Calculated properties

Compound & Space group & Functional & Result \\
\hline
TaW3Co6 & P1 & PET-OMat-S (machine-learned potential) & Voigt–Reuss–Hill shear modulus 68.60 GPa; Hill-averaged Young's modulus 188.6 GPa; highest Gamma-point phonon wavenumber of the calculated cell 320.4 1/cm; energy relative to the composition-weighted average of Ta$_2$Co$_3$ and W$_2$Co$_3$ in their Fdd2 forms -0.362 meV/atom; ν$_H$ 0.375; longitudinal sound speed in the polycrystalline material 4.933 km/s \\
MnHf$_6$As$_2$ & P-62m & MACE-MPA-0 (machine-learned potential) & Voigt–Reuss–Hill shear modulus 59.70 GPa; Hill-averaged Young's modulus 157.1 GPa; elastic constant C$_{11}$ 203.7 GPa; elastic constant C$_{12}$ 108.0 GPa; elastic constant C$_{13}$ 116.0 GPa; elastic constant C$_{33}$ 191.8 GPa \\
Cd$_4$MgS$_5$ & I-4m2 & PET-OMat-S+D3(BJ) (machine-learned potential) & Voigt–Reuss–Hill shear modulus 16.68 GPa; Hill-averaged Young's modulus 45.68 GPa; elastic constant C$_{11}$ 86.62 GPa; elastic constant C$_{12}$ 36.90 GPa; elastic constant C$_{13}$ 52.03 GPa; elastic constant C$_{33}$ 68.52 GPa \\
Co$_2$ZrP$_2$ & P-3m1 & SevenNet-l3i5 (machine-learned potential) & Voigt–Reuss–Hill shear modulus 57.14 GPa; Hill-averaged Young's modulus 154.3 GPa; elastic constant C$_{11}$ 229.1 GPa; elastic constant C$_{12}$ 124.3 GPa; elastic constant C$_{13}$ 132.9 GPa; elastic constant C$_{33}$ 333.5 GPa \\
Ni$_2$PdPtSi$_2$ & P4mm & PET-OMat-S (machine-learned potential) & Voigt–Reuss–Hill shear modulus 63.16 GPa; Hill-averaged Young's modulus 171.0 GPa; elastic constant C$_{11}$ 236.6 GPa; elastic constant C$_{12}$ 172.3 GPa; elastic constant C$_{13}$ 150.7 GPa; elastic constant C$_{33}$ 344.6 GPa \\
Ti3Fe5RuSi3 & Imm2 & HSE06 & Voigt–Reuss–Hill shear modulus 182.5 GPa; Hill-averaged Young's modulus 443.8 GPa; ν$_H$ 0.216; longitudinal sound speed in the polycrystalline material 8.294 km/s; polycrystalline transverse sound velocity 4.992 km/s; Debye characteristic temperature from elastic data 728.4 K \\
GaCuSeTe & I2$_1$2$_1$2$_1$ & r2SCAN & Voigt–Reuss–Hill shear modulus 29.71 GPa; Hill-averaged Young's modulus 76.61 GPa; ν$_H$ 0.289; longitudinal sound speed in the polycrystalline material 4.175 km/s; polycrystalline transverse sound velocity 2.274 km/s; Debye characteristic temperature from elastic data 259.8 K \\
RbNbCl6 & R-3 & PBEsol & Voigt–Reuss–Hill shear modulus 5.95 GPa; Hill-averaged Young's modulus 15.21 GPa; elastic constant C$_{11}$ 17.25 GPa; elastic constant C$_{12}$ 7.03 GPa; elastic constant C$_{13}$ 7.20 GPa \\
CdHg$_{6}$S$_{5}$SeTe & #8 & r2SCAN & Voigt–Reuss–Hill shear modulus 14.16 GPa; Hill-averaged Young's modulus 39.04 GPa; energy relative to the composition-weighted average of CdHg$_6$SeTe$_6$ and CdHg$_6$SeS$_6$ in their Imm2 forms 6.928 meV/atom; ν$_H$ 0.378; longitudinal sound speed in the polycrystalline material 3.162 km/s; polycrystalline transverse sound velocity 1.400 km/s \\
Co$_5$Rh$_3$Ir$_2$ & P3m1 & MACE-MPA-0 (machine-learned potential) & Voigt–Reuss–Hill shear modulus 120.0 GPa; Hill-averaged Young's modulus 312.1 GPa; elastic constant C$_{11}$ 480.7 GPa; elastic constant C$_{12}$ 196.3 GPa; elastic constant C$_{13}$ 149.6 GPa; elastic constant C$_{33}$ 407.7 GPa \\
GaInSTe & P-3m1 & MACE-MPA-0+D3(BJ) (machine-learned potential) & Voigt–Reuss–Hill shear modulus 7.79 GPa; Hill-averaged Young's modulus 20.83 GPa; elastic constant C$_{11}$ 42.86 GPa; elastic constant C$_{12}$ 22.43 GPa; elastic constant C$_{13}$ 10.48 GPa; elastic constant C$_{33}$ 28.10 GPa \\
Zn$_8$SeTe$_7$ & Pmm2 & HSE06 & Voigt–Reuss–Hill shear modulus 24.74 GPa; Hill-averaged Young's modulus 63.51 GPa; ν$_H$ 0.284; longitudinal sound speed in the polycrystalline material 3.862 km/s; polycrystalline transverse sound velocity 2.122 km/s; Debye characteristic temperature from elastic data 231.2 K \\
NiRuSc$_2$ & P4/mmm & PET-OMat-S (machine-learned potential) & Voigt–Reuss–Hill shear modulus 51.87 GPa; Hill-averaged Young's modulus 135.7 GPa; elastic constant C$_{11}$ 210.7 GPa; elastic constant C$_{12}$ 74.01 GPa; elastic constant C$_{13}$ 75.16 GPa; elastic constant C$_{33}$ 193.5 GPa \\
Mg6Se2STe3 & P31m & PBEsol & Voigt–Reuss–Hill shear modulus 13.04 GPa; Hill-averaged Young's modulus 35.43 GPa; highest Gamma-point phonon wavenumber of the calculated cell 329.9 1/cm; energy relative to the composition-weighted average of Mg$_2$SeTe and Mg$_2$STe in their P3m1 forms -1.264 meV/atom; ν$_H$ 0.359; longitudinal sound speed in the polycrystalline material 4.146 km/s \\
Sn$_2$NiAuBa & P4/nmm & PBEsol & Voigt–Reuss–Hill shear modulus 28.33 GPa; Hill-averaged Young's modulus 75.60 GPa; elastic constant C$_{11}$ 125.9 GPa; elastic constant C$_{12}$ 32.89 GPa; elastic constant C$_{13}$ 64.44 GPa; elastic constant C$_{33}$ 111.0 GPa \\
PtKCsTe$_2$ & Imm2 & PET-OMat-S (machine-learned potential) & Voigt–Reuss–Hill shear modulus 6.91 GPa; Hill-averaged Young's modulus 18.65 GPa; ν$_H$ 0.350; longitudinal sound speed in the polycrystalline material 2.317 km/s; polycrystalline transverse sound velocity 1.114 km/s; Debye characteristic temperature from elastic data 111.8 K \\